Simulation summary

Au2Cu4Sn3 (C2/m) was studied in PET-OMAD-S (machine-learned potential), where its Voigt–Reuss–Hill shear modulus equals 26.45 GPa, its Hill Young's modulus E_H equals 72.47 GPa, its ν_VRH equals 0.370, its isotropic aggregate V_P equals 3.472 km s⁻¹, its aggregate shear-wave velocity V_S equals 1.576 km s⁻¹ and its Debye temperature from elastic constants equals 204.1 K.

TaCo5 (P-62m) was studied in SevenNet-l3i5 (machine-learned potential), where its Voigt–Reuss–Hill shear modulus equals 50.20 GPa, its Hill Young's modulus E_H equals 138.8 GPa, its c11 equals 253.2 GPa, its c12 equals 203.7 GPa, its c13 equals 127.0 GPa and its c33 equals 346.0 GPa.

In2MnHf2S6 (C2/m) was studied in MACE-MPA-0 (machine-learned potential), where its Voigt–Reuss–Hill shear modulus equals 16.43 GPa, its Hill Young's modulus E_H equals 41.68 GPa, its ν_VRH equals 0.269, its isotropic aggregate V_P equals 3.180 km s⁻¹, its aggregate shear-wave velocity V_S equals 1.788 km s⁻¹ and its Debye temperature from elastic constants equals 204.0 K.

MgSn4Te5 (I4/m) was studied in r²SCAN, where its Voigt–Reuss–Hill shear modulus equals 27.07 GPa, its Hill Young's modulus E_H equals 67.27 GPa, its c11 equals 103.2 GPa, its c12 equals 22.97 GPa and its c13 equals 7.53 GPa.

Within r²SCAN, W4PdGaS8 (#216) is found to have a Voigt–Reuss–Hill shear modulus of 22.08 GPa, a Hill Young's modulus E_H of 62.67 GPa, a c11 of 145.3 GPa, a c12 of 120.8 GPa, a c44 of 32.67 GPa and a ν_VRH of 0.419.

MgZrSe2 (P63/mmc) was studied in r²SCAN, where its Voigt–Reuss–Hill shear modulus equals 55.47 GPa, its Hill Young's modulus E_H equals 138.3 GPa, its c11 equals 150.7 GPa, its c12 equals 47.85 GPa and its c13 equals 63.45 GPa.

Cd5ZnSe5Te (P3) was studied in PET-OMat-S (machine-learned potential), where its Voigt–Reuss–Hill shear modulus equals 15.94 GPa, its Hill Young's modulus E_H equals 42.67 GPa, its c11 equals 66.38 GPa, its c12 equals 36.32 GPa, its c13 equals 28.32 GPa and its c33 equals 76.70 GPa.

RuCo2Ni (Cm) was studied in PET-OMat-S (machine-learned potential), where its Voigt–Reuss–Hill shear modulus equals 102.9 GPa, its Hill Young's modulus E_H equals 257.1 GPa, its ν_VRH equals 0.249, its isotropic aggregate V_P equals 5.573 km s⁻¹, its aggregate shear-wave velocity V_S equals 3.221 km s⁻¹ and its Debye temperature from elastic constants equals 470.0 K.